## Ra2CaPtO6 (Fm-3m, cubic), neutral point defect O_i, 40 atoms per supercell, pure elements as reference
PBEsol results
defect formation energy: 2.9 eV